DFT results

r2SCAN meta-GGA gives the migration of a substitutional Pt impurity atom into a neighboring V_Rh in Rh in Fm-3m, #225 (d = 2.69 Å, Δ(x, y, z) = (0, 0.5, 0.5) in fractional coordinates) (remark: not checked against measurements) a forward hop barrier of 1.70 eV.
RPBE predicts that the jump of one solute In atom into a neighboring Ru vacancy in Ru in P63/mmc (2.64 Å jump with fractional vector 0.33, 0.67, 0.5) (remark: not checked against measurements) has a forward hop barrier of 0.78 eV.
r2SCAN meta-GGA gives the migration of a substitutional Cr impurity atom into a neighboring V_Au in Au in Fm-3m, #225 (d = 2.92 Å, Δ(x, y, z) = (0, 0.5, 0.5) in fractional coordinates) (remark: not checked against measurements) a forward hop barrier of 0.69 eV.
r2SCAN meta-GGA predicts that the migration of a substitutional Fe impurity atom into a neighboring V_Ag in Ag in Fm-3m, #225 (d = 2.9 Å, Δ(x, y, z) = (0, 0.5, 0.5) in fractional coordinates) (remark: not checked against measurements) has a forward hop barrier of 0.61 eV.
r2SCAN meta-GGA predicts that a single Ru self-diffusion hop by the vacancy mechanism in RuAl in Pm-3m, #221 (d = 2.98 Å, Δ(x, y, z) = (1, 0, 0) in fractional coordinates) (remark: not checked against measurements) has a forward hop barrier of 2.03 eV.
r2SCAN meta-GGA gives the migration of a substitutional Mg impurity atom into a neighboring V_Nb in Nb in Im-3m, #229 (d = 2.86 Å, Δ(x, y, z) = (0.5, 0.5, 0.5) in fractional coordinates) (remark: not checked against measurements) a forward hop barrier of 0.60 eV.
r2SCAN meta-GGA gives the jump of one host Si atom into a neighboring Si vacancy in TiSi2 in Cmcm (3.13 Å jump with fractional vector 0.5, -0.19, 0, from the 4c Si site whose nearest neighbor is Si at 2.38 Å to the 4c Si site whose nearest neighbor is Si at 2.51 Å) (remark: not checked against measurements) a forward hop barrier of 1.47 eV and a reverse migration barrier of 1.78 eV.